vdW-DF3-opt2 predicts that yttrium replacing tellurium in paratellurite (tellurium dioxide) (site fraction 1/8) (remark: doubtful: it includes the strain energy of another functional's geometry) has a substitutional energy of -6.0 eV.

r2SCAN+rVV10 predicts that the tetragonal InNb₅ (110) surface (P4/mmm, No. 123) (4.8 Å thick layer) has an electronic density of states near the Fermi level (within about 0.2 eV) of 1.347 states/eV per atom.

HSE gives the (11-20) surface of Pd3Ge4 (R-3m) (9.8 Å film) an electronic density of states near the Fermi level (within about 0.2 eV) of 0.284 states/eV per atom.

GGA-PBEsol gives UNi2P2 (I4/mmm) an electronic density of states near the Fermi level (within about 0.4 eV) of 1.326 states/eV per atom, a spin polarization ratio near the Fermi energy of 40.21 % and a largest local magnetic moment (spin contribution) of 1.342 μB.

vdW-DF2 predicts that neutral antisite vanadium on the tellurium sublattice in a sheet of VHf₂S₄Te₂ (calculated in a cell of 27 atoms) has an electronic density of states near the Fermi level (within about 0.4 eV) of 0.407 states/eV per atom, a spin polarization ratio near the Fermi energy of 66.96 %, a total magnetic moment per cell of 10.47 μB and a largest local magnetic moment (spin contribution) of 3.439 μB.

r²SCAN gives orthorhombic SnPb₄Se₂STe₂ (Amm2, No. 38) a cell volume per atom of 31 Å3/atom.

mBEEF predicts that cubic Ni₂LiSi (Fm-3m, No. 225) has an electronic density of states near the Fermi level (within about 0.2 eV) of 0.574 states/eV per atom and a mean Fermi speed of 5.104 10⁵ m/s.

r²SCAN gives rhombohedral selenium trioxide (R-3c, No. 167) a directional harmonic mean hole mass ⟨1/m_h*⟩⁻¹ of 2.171 m₀.

PET-OMAD-S (machine-learned potential) predicts that mercury replacing gold in tetragonal AuPdZr₂ (P4/mmm, No. 123) (site fraction 1/8) has a substitutional energy of 0.6 eV.

HSE predicts that zinc replacing niobium in hexagonal Au₂Nb (P6/mmm, No. 191) (site fraction 1/9) (remark: doubtful: it includes the strain energy of another functional's geometry) has a substitutional energy of 0.9 eV.

LDA gives neutral antisite copper on the indium sublattice (12-fold site) in tetragonal In₅CuY (P4/mmm, No. 123) (calculated in a cell of 28 atoms) an electronic density of states near the Fermi level (within about 0.4 eV) of 0.425 states/eV per atom.

HISS gives tetragonal AlRh₂Mo (P4/mmm, No. 123) an electronic density of states near the Fermi level (within about 0.4 eV) of 0.228 states/eV per atom.

r²SCAN predicts that hexagonal Pt₅Fe (P-62m, No. 189) has a cell volume per atom of 15 Å3/atom.

HISS predicts that a neutral zirconium vacancy in rhombohedral AlZr₂C (R-3m, No. 166) (calculated in a cell of 28 atoms) has an electronic density of states near the Fermi level (within about 0.4 eV) of 0.357 states/eV per atom.

MS-PBEl gives a neutral aluminum vacancy (site 3 of 5) in orthorhombic Al₅GaN₆ (Amm2, No. 38) (calculated in a cell of 48 atoms) (remark: doubtful: the moment doesn't fit the electron count, so bands are partly filled on this k-mesh) a total magnetic moment per cell of 2.781 μB and a largest local magnetic moment (spin contribution) of 0.342 μB.

MS1 predicts that tetragonal Ir₂LaGe (I4₁/amd, No. 141) (remark: doubtful: it includes the strain energy of another functional's geometry) has a formation energy of -0.8 eV/atom.

LDA gives monoclinic Al₅In₃P₆As₂ (Pm, No. 6) a computed largest gap near E_F of 1.262 eV and a computed electronic gap between occupied and empty levels of 1.262 eV.

r²SCAN predicts that neutral antisite copper on the sulfur sublattice in pyrite-type copper disulfide (in the sulfur-rich limit, using a cell of 24 atoms) has an energy of formation of 1.8 eV.

GGA-PBEsol predicts that the tetragonal Au₈V (001) surface (I4/mmm, No. 139) (4.0 Å thick layer) (remark: not the ground state) has a specific surface energy of 1.3 J/m².

r2SCAN+rVV10 gives a neutral O interstitial in WMo2SnS8 (P3m1) (36-atom cell, from the pure elements) an energy of formation of -0.4 eV.

PBE0 gives Re substituting for Cu in stannite Cu2ZnGeSe4 (I-42m) (1 in 8) a computed largest gap near E_F of 0.467 eV and a computed electronic gap between occupied and empty levels of 0.000 eV. In the lab, undoped Cu2ZnGeSe4 (tetragonal) shows a band gap of 1.63 eV.

GGA-PBEsol predicts that monoclinic Al₃GaIn₂ScN₇ (Cm, No. 8) has an excess enthalpy over a mechanical mixture of Cm ScGa₃Al₃N₇ and Cm ScIn₃Al₃N₇ of 2.525 meV atom⁻¹ and a directional harmonic mean hole mass ⟨1/m_h*⟩⁻¹ of 0.904 m₀.

r²SCAN predicts that gallium on a lattice site in hcp nickel (P6₃/mmc, No. 194) (site fraction 1/36) has a lattice constant a of 2.451 Å, a lattice parameter c of 4.069 Å, an average distance from the dopant site to its 12 nearest neighbors of 2.478 Å and a per-atom volume change ΔV/V_0 of 0.524 %.

PET-OMAD-S (machine-learned potential) gives a neutral calcium vacancy in tetragonal Ir₂CaGe₂ (I4/mmm, No. 139) (25-atom cell, μ_i = μ_i(pure element)) an energy of formation of 3.1 eV.

HSE gives the orthorhombic Pt₃Rb₂S₄ (110) surface (Fmmm, No. 69) (5.5 Å thick layer) (remark: doubtful: it includes the strain energy of another functional's geometry) a specific surface energy of 0.8 J/m².

GGA-PBEsol gives a neutral iridium vacancy in pyrochlore gadolinium iridate (44-atom cell, μ_i = μ_i(pure element)) (remark: doubtful) an energy of formation of 3.7 eV.

BEEF-vdW predicts that PuSb (Fm-3m) has an electronic density of states near the Fermi level (within about 0.4 eV) of 3.228 states/eV per atom, a spin polarization ratio near the Fermi energy of 90.92 % and a largest local magnetic moment (spin contribution) of 5.140 μB. In the lab, it shows an ordered moment of 0.63 μB (for Pu).

PET-OMat-S (machine-learned potential) predicts that neutral antisite manganese on the hafnium sublattice in tetragonal Pd₉MnHf₂ (P4/mmm, No. 123) (24-atom cell, μ_i = μ_i(pure element)) has an energy of formation of 2.7 eV.

rVV10 gives iron replacing vanadium in 1T-vanadium disulfide (25% Fe substitution) an electronic density of states near the Fermi level (within about 0.4 eV) of 0.463 states/eV per atom, a spin polarization ratio near the Fermi energy of 23.27 %, a total magnetic moment per cell of 0.957 μB and a largest local magnetic moment (spin contribution) of 0.464 μB.

r²SCAN predicts that tetragonal Ir₂Ti₂Mg (P4/mbm, No. 127) has a formation energy of -0.7 eV/atom.

r2SCAN+rVV10 gives the tetragonal Ga₄InAs₅ (100) surface (I-4m2, No. 119) (8.1 Å thick layer) a CBM depth below vacuum of 4.0 eV.

GGA-PBEsol predicts that neutral antisite nickel on the ruthenium sublattice in tetragonal Ni₂RuW (P4/mmm, No. 123) (calculated in a cell of 32 atoms) has an electronic density of states near the Fermi level (within about 0.4 eV) of 0.827 states/eV per atom.